## hexagonal Mo2Ru3Ni (space group P-6m2), +6.75% [11-20]/[1-100] shear strain
HISS results
density of states within about 0.2 eV of the Fermi level: 0.596 states/eV per atom
spin polarisation near the Fermi level: -3.76 %
largest spin moment on one atom: 0.973 μB